Q: What does DFT-r2SCAN give for Ge(SeO3)2 (P21/c)?
A: The average electron effective mass is 0.99 m0.